Simulation summary

Task: estimate the r2SCAN+rVV10 result for the reaction [C5H4N]* + Mo(cht)(CO)3 → [C5H4N]Mo(cht)(CO)2* + CO (Mo(cht)(CO)3 = tricarbonyl(cycloheptatriene)molybdenum) at a full inhibitor layer of pyridine (bound by pyridine → C5H4N* + ½ H2; 4.5 per nm²), less one molecule per cell, on clean TiN(100) (in-plane cell area 1.78 nm²) (remark: a spectator ligand has slipped on or left its metal).
Answer: Bader charge of the reacting N atom at the transition state -1.24 e, Bader charge of the reacting Mo atom at the transition state 1.35 e and Bader charge of the reacting C atom at the transition state 1.15 e

Task: estimate the r2SCAN+rVV10 result for the reaction Ru(acac)2(CO)2 → Ru(acac)2(CO)* + CO (Ru(acac)2(CO)2 = bis(acetylacetonato)dicarbonylruthenium) on amorphous Si3N4 with surface densities of 4.3 NH2 and 4.3 NH per nm² (in-plane cell area 2.33 nm²) (remark: one patch of a glass that a learned potential made; the saddle may be that of another motion; the slab has a lower form).
Answer: Bader charge of the reacting N atom at the transition state -2.37 e, Bader charge of the reacting Ru atom at the transition state 1.37 e and Bader charge of the reacting C atom at the transition state 1.19 e

Q: What does r2SCAN+rVV10 give for the reaction N-H* + Hf(MeCp)2Me(OMe) → N-Hf(MeCp)2(OMe)* + CH4 (Hf(MeCp)2Me(OMe) = methoxo(methyl)bis(methylcyclopentadienyl)hafnium) on α-cristobalite SiO2(101) with 4.9 NH2 per nm² (1.63 nm² cell) (remark: the slab has a lower form; the surface is metastable, as it has a lower form)?
A: The Bader charge of the reacting N atom at the transition state is -1.70 e, the Bader charge of the reacting H atom at the transition state is 0.40 e, the Bader charge of the reacting Hf atom at the transition state is 2.33 e and the Bader charge of the reacting C atom at the transition state is -0.41 e.

Task: estimate the r2SCAN+rVV10 result for the reaction [C6H5N]H* + LaCp3 → [C6H5N]La(C5H5)2* + CpH (LaCp3 = tris(cyclopentadienyl)lanthanum) at a full inhibitor layer of aniline (bound by aniline + OH* → C6H6N* + H2O; 4.2 per nm²), less one molecule per cell, on amorphous HfO2 with 6.7 OH/nm² (in-plane cell area 1.19 nm²) (remark: one patch of a glass that a learned potential made).
Answer: Bader charge of the reacting N atom at the transition state -1.42 e, Bader charge of the reacting H atom at the transition state 0.20 e, Bader charge of the reacting La atom at the transition state 1.91 e and Bader charge of the reacting C atom at the transition state -0.18 e